DFT results

TaNbMo (I4mm)
functional: GGA-PBE
ρλ figure of merit for basal-plane transport: 5.810 10⁻¹⁶ Ω m²
(ρλ)_c: 9.972 10⁻¹⁶ Ω m²

Cu2RhAg (P3m1), on the lattice of Ru2RhAg
functional: GGA-PBEsol
ρλ figure of merit for basal-plane transport: 6.915 10⁻¹⁶ Ω m²
(ρλ)_c: 14.02 10⁻¹⁶ Ω m²

epsilon-titanium(II) hydride
functional: LDA (VWN)
ρλ figure of merit for basal-plane transport: 15.62 10⁻¹⁶ Ω m²
(ρλ)_c: 13.47 10⁻¹⁶ Ω m²

AgCu₂Sb (P-6m2)
functional: r2SCAN meta-GGA
ρλ figure of merit for basal-plane transport: 8.803 10⁻¹⁶ Ω m²
(ρλ)_c: 7.888 10⁻¹⁶ Ω m²

RhRu (P3m1), keeping the RhCu lattice
functional: r2SCAN meta-GGA
ρλ figure of merit for basal-plane transport: 4.122 10⁻¹⁶ Ω m²
(ρλ)_c: 7.095 10⁻¹⁶ Ω m²

hcp elemental magnesium, under 2 GPa
functional: GGA-PBEsol
ρλ figure of merit for basal-plane transport: 9.759 10⁻¹⁶ Ω m²
(ρλ)_c: 9.104 10⁻¹⁶ Ω m²

Cu (Fm-3m), +1.6% biaxial strain in the (001) plane, other dimensions held
functional: r2SCAN meta-GGA
ρλ figure of merit for basal-plane transport: 6.693 10⁻¹⁶ Ω m²
(ρλ)_c: 6.746 10⁻¹⁶ Ω m²
elastic strain energy: 5.920 meV atom⁻¹
mean biaxial stress (tension positive): 4.981 GPa

indium metal (I4/mmm), under 1.5 GPa
functional: GGA-PBE
ρλ figure of merit for basal-plane transport: 7.003 10⁻¹⁶ Ω m²
(ρλ)_c: 7.692 10⁻¹⁶ Ω m²

hexagonal magnesium diboride
functional: r2SCAN meta-GGA
ρλ figure of merit for basal-plane transport: 8.599 10⁻¹⁶ Ω m²
(ρλ)_c: 11.09 10⁻¹⁶ Ω m²

ordered Zr₀.₅Ti₀.₅N (P-6m2)
functional: r2SCAN meta-GGA
ρλ figure of merit for basal-plane transport: 23.39 10⁻¹⁶ Ω m²
(ρλ)_c: 8.114 10⁻¹⁶ Ω m²

bcc elemental tantalum, -0.5% (001) biaxial strain
functional: GGA-PBE
ρλ figure of merit for basal-plane transport: 4.226 10⁻¹⁶ Ω m²
(ρλ)_c: 4.366 10⁻¹⁶ Ω m²
elastic strain energy: 0.586 meV atom⁻¹
mean biaxial stress (tension positive): -1.061 GPa

γ-molybdenum monocarbide (P-6m2), under 20 GPa
functional: GGA-PBE
ρλ figure of merit for basal-plane transport: 14.98 10⁻¹⁶ Ω m²
(ρλ)_c: 18.16 10⁻¹⁶ Ω m²

Hf₂CP (R3m)
functional: GGA-PBEsol
ρλ figure of merit for basal-plane transport: 19.24 10⁻¹⁶ Ω m²
(ρλ)_c: 13.31 10⁻¹⁶ Ω m²

TaVC (P3m1)
functional: r2SCAN meta-GGA
ρλ figure of merit for basal-plane transport: 24.33 10⁻¹⁶ Ω m²
(ρλ)_c: 20.79 10⁻¹⁶ Ω m²

W₂Ag (P-3m1)
functional: GGA-PBEsol
ρλ figure of merit for basal-plane transport: 9.753 10⁻¹⁶ Ω m²
(ρλ)_c: 7.978 10⁻¹⁶ Ω m²

gold, -1% (001) biaxial strain
functional: r2SCAN meta-GGA
ρλ figure of merit for basal-plane transport: 8.533 10⁻¹⁶ Ω m²
(ρλ)_c: 8.403 10⁻¹⁶ Ω m²
mean biaxial stress (tension positive): -0.502 GPa

AlB2-type NbB2 (P6/mmm), at 6 GPa
functional: GGA-PBEsol
ρλ figure of merit for basal-plane transport: 6.128 10⁻¹⁶ Ω m²
(ρλ)_c: 5.652 10⁻¹⁶ Ω m²

rock-salt scandium monosulphide, +1% (111) biaxial strain
functional: r2SCAN meta-GGA
ρλ figure of merit for basal-plane transport: 8.860 10⁻¹⁶ Ω m²
(ρλ)_c: 8.845 10⁻¹⁶ Ω m²
elastic strain energy: 1.862 meV atom⁻¹
mean biaxial stress (tension positive): 1.597 GPa

aluminium, +1.5% (001) biaxial strain
functional: GGA-PBEsol
ρλ figure of merit for basal-plane transport: 4.999 10⁻¹⁶ Ω m²
(ρλ)_c: 5.185 10⁻¹⁶ Ω m²

L10 TiGa
functional: r2SCAN meta-GGA
ρλ figure of merit for basal-plane transport: 8.992 10⁻¹⁶ Ω m²
(ρλ)_c: 12.44 10⁻¹⁶ Ω m²

AgCuTi2 (P3m1), on the lattice of AgCuAl2
functional: GGA-PBEsol
ρλ figure of merit for basal-plane transport: 21.64 10⁻¹⁶ Ω m²
(ρλ)_c: 22.88 10⁻¹⁶ Ω m²

Pd2CuIn (P-6m2)
functional: GGA-PBEsol
ρλ figure of merit for basal-plane transport: 10.54 10⁻¹⁶ Ω m²
(ρλ)_c: 12.44 10⁻¹⁶ Ω m²

fcc Ir (Fm-3m), -3% biaxial strain in the (001) plane
functional: GGA-PBEsol
ρλ figure of merit for basal-plane transport: 3.743 10⁻¹⁶ Ω m²
(ρλ)_c: 3.239 10⁻¹⁶ Ω m²
elastic strain energy: 61.67 meV atom⁻¹
mean biaxial stress (tension positive): -24.68 GPa

NaCl-type indium(II) telluride, -3% biaxial strain parallel to (111), zero out-of-plane strain
functional: GGA-PBEsol
ρλ figure of merit for basal-plane transport: 11.44 10⁻¹⁶ Ω m²
(ρλ)_c: 10.65 10⁻¹⁶ Ω m²
mean biaxial stress (tension positive): -3.664 GPa